DFT results

MoRuTi$_2$ (space group Fm-3m, #225) was studied in PET-OMat-S (machine-learned potential), where its lowest optical phonon at the zone centre (negative if imaginary) equals 165.6 cm⁻¹. Within PBEsol, Cu3Au-type GeMn$_3$ ((001)-plane biaxial strain: -2%) (remark: without LO-TO splitting) is found to have a top optical phonon of 315 cm⁻¹. Within HSE06, ordered Hf$_{1.5}$Zr$_{0.5}$BiP (space group P3m1, #156) is found to have a computed band gap of 0.0 eV. Au$_2$Cu$_2$SbSn (space group I4mm, #107) ((001)-plane biaxial strain: -2%) was studied in PBEsol, where its volume equals 18 Å³ per atom. Within r²SCAN, Ir2Al3 (space group I4/mmm) (remark: without LO-TO splitting) is found to have a top optical phonon of 419 cm⁻¹. V$_3$W$_5$ (space group P4/mmm, #123) (using the Ta$_3$W$_5$ cell parameters) was studied in r2SCAN+SOC, where its computed band gap equals 0.0 eV. Within HSE06, Co$_2$Ge$_2$NiPt (space group Pmm2, #25) (remark: doubtful: the cell isn't fully relaxed) is found to have a net moment of 0.4 μB per atom. Ca3Zn3BiAs2H3 (space group R3) was studied in PBEsol+D3, where its volume equals 17 Å³ per atom. Within r²SCAN, RuTaW$_2$ (space group C2/m, #12) is found to have a mean distance from the Ru site to its 8 nearest neighbours of 2.737 Å. Within AM05, SrCo3Ga2 (space group P6/mmm) is found to have a volume of 15 Å³ per atom. Within PBEsol, AgAl$_2$ClO$_3$ (space group Cm, #8) is found to have a mean electron mass of 0.37 electron masses. Within PET-OMat-S (machine-learned potential), TiWNiAl (space group F-43m) is found to have a bulk modulus of 160 GPa. Within WC, Br$_6$CsGeSb (space group P312, #149) (using the CsSnSbBr$_6$ cell parameters) is found to have a computed band gap of 2.5 eV. Within r2SCAN+rVV10, MgY3O (space group Pm-3m) (on the lattice of MgSc3O) is found to have a computed band gap of 0.0 eV. CLiTl (space group F-43m, #216) was studied in r²SCAN, where its density equals 8.666 g/cm³, its mean distance to the nearest neighbour equals 2.404 Å, its lattice constant a equals 5.552 Å and its mean distance from the Tl site to its 4 nearest neighbours equals 2.404 Å. Within r²SCAN, Zn2ZrO4 (space group Imma) is found to have a volume of 12 Å³ per atom. ordered Ta$_{0.25}$Nb$_{0.75}$As (space group C2, #5) was studied in r²SCAN, where its energy of formation equals -0.8 eV per atom. ZnCdAt4 (space group P2/m) was studied in SOGGA11 (remark: doubtful: it includes the strain energy of another functional's geometry), where its energy of mixing from CdAt2 and ZnAt2 in the P-3m1 structure equals 8.764 meV/atom. Within HSE06, Mo$_2$TaW (space group C2/m, #12) is found to have a volume of 16 Å³ per atom. IrLa$_2$Ni (space group Cm, #8) was studied in mBEEF, where its volume equals 28 Å³ per atom. Within GW (G0W0 from r2SCAN), Cs$_3$F$_4$Tl (space group R3m, #160) is found to have a computed smallest direct gap of 7.293 eV. CaS$_2$Sc (space group R-3m, #166) was studied in r²SCAN, where its energy of formation equals -2.3 eV per atom. Within HSE06, Ni$_5$V (space group P-62m, #189) (remark: without LO-TO splitting) is found to have a top optical phonon of 307 cm⁻¹. GeNbNi (space group P4/nmm, #129) was studied in PET-OMat-S (machine-learned potential), where its bulk modulus equals 183 GPa. In$_4$NPSb$_2$ (space group Amm2, #38) was studied in PET-MAD-S 1.6 (machine-learned potential) (remark: without LO-TO splitting), where its top optical phonon equals 431 cm⁻¹. Within r²SCAN, rutile O$_2$Sn (space group P4$_2$/mnm, #136) (+4.5% shear, axes [100] and [001]) is found to have a mean distance to the nearest neighbour of 2.052 Å, a shortest distance from Sn to its first shell of neighbours of 2.052 Å and a longest distance from Sn to its first shell of neighbours of 2.089 Å. GaIn$_5$Sb$_6$ (space group P-4m2, #115) was studied in PET-MAD-S 1.6 (machine-learned potential), where its energy of formation equals -0.2 eV per atom. PdPt$_2$Sb$_2$ (space group R-3m, #166) was studied in AM05, where its energy of formation equals -0.3 eV per atom. Within LDA, CaPdSn (space group P4/nmm) is found to have an energy of formation of -0.8 eV per atom. AgBa$_2$CoN (space group P4/mmm, #123) was studied in AM05, where its volume equals 23 Å³ per atom. Br$_5$GaK$_4$ (space group I4, #79) was studied in LDA, where its energy of formation equals -1.7 eV per atom. Sr3Bi2Se6 (space group R-3m) (-1.5% uniaxial strain along [1-100]) was studied in r2SCAN+D3(BJ), where its volume equals 30 Å³ per atom.